DFT results

Q: What does LAK on r2SCAN geometries give for an In atom (bonded to 5 O at 2.06 to 2.27 Å) in amorphous InGaZnO4 (defect-free, quenched sample 6) (remark: such values missed their lab check, which had only other elements; a learned potential made the glass)?
A: The QCC C_Q for In-115 is -176 MHz.

Q: What does DFT (r2SCAN) give for an In atom (bonded to 6 O; 3.97 Å from the defect) at an O vacancy holding two H (charge 0; as two H on metals; the missing O was bonded to 3 In and 1 Zn; nearest metals In at 2.1 Å, In at 2.2 Å, Zn at 2.3 Å, In at 3.1 Å and In at 3.2 Å) in amorphous 10:1:1 indium-gallium-zinc oxide (remark: such values missed their lab check, which had only other elements; a learned potential made the glass)?
A: The QCC C_Q for In-115 is 186 MHz and the quadrupole asymmetry parameter η is 0.75.

Task: estimate the HSE06 on r2SCAN geometries result for an In atom (bonded to 5 O; 3.75 Å from the defect) at interstitial H (charge -1; as H on metal; nearest metals Zn at 1.6 Å, Ga at 1.8 Å, In at 3.0 Å, In at 3.2 Å and Zn at 3.3 Å) in amorphous 2:1:1 indium-gallium-zinc oxide (remark: such values missed their lab check, which had only other elements; a learned potential made the glass; usually not the lowest form at this charge).
Answer: QCC C_Q for In-115 -228 MHz

Task: estimate the HSE06 on r2SCAN geometries result for an In atom (bonded to 5 O; 2.93 Å from the defect) at interstitial H (charge -1; as H on metal; nearest metals In at 1.9 Å, In at 2.0 Å, In at 2.7 Å, In at 2.9 Å and In at 3.4 Å) in In-Zn-O in the amorphous phase (In:Zn at. ratio 5:1) (remark: such values missed their lab check, which had only other elements; a learned potential made the glass; usually not the lowest form at this charge; includes a lasting rearrangement of the glass).
Answer: QCC C_Q for In-115 215 MHz

Task: estimate the LAK on r2SCAN geometries result for an In atom (bonded to 5 O; to 6 O without the defect; 2.36 Å from the defect) at an O vacancy (charge +2; the missing O was bonded to 3 In and 1 Zn; nearest metals In at 2.3 Å, In at 2.4 Å, In at 2.4 Å, Zn at 2.7 Å and Ga at 3.6 Å) in amorphous 4:1:1 indium-gallium-zinc oxide (remark: such values missed their lab check, which had only other elements; a learned potential made the glass; includes a lasting rearrangement of the glass).
Answer: QCC C_Q for In-115 -279 MHz

Task: estimate the DFT (r2SCAN) result for an In atom (bonded to 6 O; 3.67 Å from the defect) at interstitial H (charge -1; as H on metal; nearest metals In at 1.9 Å, In at 2.0 Å, In at 2.8 Å, In at 2.8 Å and In at 3.3 Å) in In₂O₃ in the amorphous state (remark: such values missed their lab check, which had only other elements; a learned potential made the glass; usually not the lowest form at this charge).
Answer: QCC C_Q for In-115 -101 MHz and quadrupole asymmetry parameter η 0.16

Q: What does DFT (r2SCAN) give for an In atom (with a share of the trapped electrons; neighbours O at 2.15, 2.19, 2.20 and 2.20 Å; nearest metal Ga at 2.57 Å; 2.91 Å from the defect) at interstitial H (charge -1; as a hydroxyl; nearest metals Ga at 2.3 Å, In at 2.7 Å, Ga at 2.9 Å, In at 2.9 Å and Ga at 2.9 Å) in amorphous 2:2:1 indium-gallium-zinc oxide (remark: such values missed their lab check, which had only other elements; a learned potential made the glass; metals trap two of the electrons, and in HSE06 such forms are almost never as stable as charge +1)?
A: The QCC C_Q for In-115 is 239 MHz and the quadrupole asymmetry parameter η is 0.75.